* saddle point for H migration into the Ni/Si-terminated (010) surface of NiSi, axes b < a < c, the most weakly bound atom of an adsorbed layer of 10.4 H atoms/nm² (6 per cell), with the others left on the surface, between its most stable site on the surface and that up to 2.15 Å deep: rev-vdW-DF2 H z-coordinate relative to the top atoms of the clean slab (positive towards vacuum) -0.94 Å, H–Ni nearest-neighbour distance 1.55 Å, H–Si nearest-neighbour distance 1.68 Å, minimum separation between this H and the remaining H adatoms 2.81 Å, Bader charge on H -0.42 e
* H substituting for one Ni atom 3.4 Å beneath the (100) surface of ferromagnetic Ni, H in a side position in the vacancy, including vacancy formation: rev-vdW-DF2 H z-coordinate relative to the top atoms of the clean slab (positive towards vacuum) -4.09 Å, distance of H from the ideal lattice position 1.12 Å, H–Ni nearest-neighbour distance 1.67 Å, Bader charge on H -0.13 e, Δm_tot of the slab -1.2 Bohr magnetons, largest host-lattice atomic displacement u_max 0.05 Å